Simulation summary

CaY2Ta2O9 in I4/mmm, at 4 GPa; mBJ (remark: doubtful); direction-averaged hole mass mh (harmonic mean): 2.132 mₑ
W₄SeTe₇ in P3m1, #156; LDA; direction-averaged hole mass mh (harmonic mean): 1.119 mₑ
indium gallium nitride InGaN₂ in P3m1, #156, -3% biaxial strain in the (11-20) plane; r²SCAN; direction-averaged hole mass mh (harmonic mean): 0.278 mₑ; strain energy: 22.38 meV/atom; average of the two in-plane principal stresses (tension taken as positive): -8.727 GPa
GaAl6N7 in R3m, -1.5% biaxial strain in the (0001) plane; LDA; direction-averaged hole mass mh (harmonic mean): 0.731 mₑ
barium strontium hafnium oxide BaSrHf₂O₆ in P4/mmm, #123, -1.2% uniaxial strain along [001]; rev-vdW-DF2 (remark: doubtful); direction-averaged hole mass mh (harmonic mean): 1.152 mₑ
BaSnP2O8 in C2/m, -4.5% uniaxial strain along [010]; vdW-DF-C09 (remark: doubtful); direction-averaged hole mass mh (harmonic mean): 1.855 mₑ
indium gallium oxide InGa₃O₆ in Cm, #8; PBEsol (remark: doubtful); direction-averaged hole mass mh (harmonic mean): 0.582 mₑ
SrYGaO4 in I4mm, at 8 GPa; LDA; direction-averaged hole mass mh (harmonic mean): 1.615 mₑ
yttrium indium aluminum oxide YIn₂AlO₆ in R3, #146, on the lattice of ScIn2AlO6; LDA (remark: doubtful); direction-averaged hole mass mh (harmonic mean): 3.266 mₑ
orthorhombic tin monoselenide in Pnma, #62, +2.4% biaxial strain in the (100) plane; GLLB-SC; direction-averaged hole mass mh (harmonic mean): 0.344 mₑ; vs measured: unstrained SnSe (orthorhombic, distorted NaCl, Pnma): hole mass 0.15 m_e
Na2TaNbO6 in P4/mmm, -1.5% biaxial strain in the (001) plane; PBE (remark: doubtful); direction-averaged hole mass mh (harmonic mean): 1.661 mₑ
niobium vanadium sulfide NbVS₅ in Pmn2₁, #31; PBE; direction-averaged hole mass mh (harmonic mean): 1.184 mₑ